Simulation summary

ZrCoSi [Pnma], (112) surface
functional: r2SCAN
surface energy γ: 2.20 J/m²

β-NaFeO2-type magnesium silicon nitride, temperature: 300, grain: 1000
functional: HSE06
κL along the highest-κL direction (BTE, HSE06, 300 K): 61.18 W m⁻¹ K⁻¹
average isotopically pure lattice thermal conductivity at 300 K (BTE, HSE06): 61.18 W m⁻¹ K⁻¹
4-phonon scattering normalised by total scattering for heat-transporting modes at 300 K (phonon Boltzmann equation, HSE06 hybrid DFT): 2.2 %
phonon mean free path at 50% cumulative lattice thermal conductivity at 300 K (BTE, HSE06): 217.0 nm
lattice thermal conductivity along the a axis at 300 K from the Boltzmann transport equation with HSE06: 53.50 W m⁻¹ K⁻¹
b-axis lattice thermal conductivity at 300 K (HSE06, phonon BTE): 61.18 W m⁻¹ K⁻¹
experiment: thermal conductivity = 23 W/(m K) (ceramic, 300 K)

Sc5SbTe5 [C2/m]
functional: r2SCAN+rVV10, for the best-conducting or the mean polarisation
remark: above a zero of ε1 at 0.98 eV that is too damped to count
energy of the first plasmon for the polarisation of highest conductivity or averaged over polarisations: 16.48 eV

Y4GeTe3 [Cmmm]
functional: Meep, on r2SCAN
wire-grid polarizer extinction ratio at 365 nm: 15.6 dB
optical transmission through the wire-grid polarizer (WGP) at 365 nm: 72 %